Formula & Symmetry & Case & Theory & Computed band gap [eV] \\
\hline
CsK3AuCl3 & Pm-3m & biaxial ε_∥ = -1.5%, (111) plane & HISS+SOC & 4.37 \\